Simulation summary

formula  space group  case  functional  result  lab value
Na2TlAs  No. 11  -  r²SCAN  lattice constant a 6.372 angstrom; lattice parameter b 4.498 angstrom; lattice parameter c 7.900 angstrom  -
TaMo3Ge4Si4  Pm  -  r²SCAN  lattice constant a 6.251 angstrom; lattice parameter b 3.388 angstrom; lattice parameter c 8.589 angstrom; lattice parameter β (conventional cell) 90.00 deg  -
rock-salt CdS  Fm-3m  C substituting for S, 1 in 16  GGA-PBEsol  lattice constant a 5.377 angstrom; mean distance between the dopant and its 6 nearest neighbours 2.466 angstrom; volume change per atom -1.116 %  -
CdSe  Pmmn  -  HSE  lattice constant a 4.366 angstrom; lattice parameter b 13.42 angstrom; lattice parameter c 6.492 angstrom; ρ_calc 5.013 g/cc; mean nearest-neighbour (NN) spacing 2.646 angstrom; shortest nearest-neighbor distance 2.635 angstrom  CdSe (cadmoselite, wurtzite type, P63mc): density = 5.66 g/cm³ (X-ray density)
TaPd  No. 129  Ta-site Sb, site fraction 1/16  r²SCAN  lattice constant a 3.287 angstrom; lattice parameter c 6.084 angstrom; mean distance between the dopant and its 14 nearest neighbours 3.002 angstrom; volume change per atom 0.257 %  -
half-Heusler ZrPdGe  No. 216  Zr-site Nb, site fraction 1/8  r²SCAN  lattice constant a 6.116 angstrom; mean distance between the dopant and its 4 nearest neighbours 2.597 angstrom; volume change per atom -0.813 %  -
H6AlO4Br  No. 15  Br-site Te, site fraction 1/4  HSE  lattice constant a 9.252 angstrom; lattice parameter b 13.45 angstrom; lattice parameter c 5.200 angstrom; mean distance between the dopant and its 6 nearest neighbours 2.538 angstrom; volume change per atom 2.425 %  -
ordered Mo0.25W0.75Te2  No. 44  Te-site Bi (site 2 of 4), with 12.5% bismuth  r2SCAN+rVV10  lattice constant a 3.520 angstrom; lattice parameter b 28.88 angstrom; lattice parameter c 6.118 angstrom; mean distance between the dopant and its 3 nearest neighbours 2.885 angstrom; volume change per atom 0.352 %  -